* ZrSn3Te7S (Pm): r²SCAN+D3(BJ) (remark: doubtful: it includes the strain energy of another functional's geometry) excess enthalpy over a mechanical mixture of P2/m ZrSn3S8 and P2/m ZrSn3Te8 13.35 meV per atom
* ZrSn3Te4S4 (#10): HSE06+D3(BJ) (remark: doubtful: it includes the strain energy of another functional's geometry) excess enthalpy over a mechanical mixture of P2/m ZrSn3S8 and P2/m ZrSn3Te8 18.03 meV per atom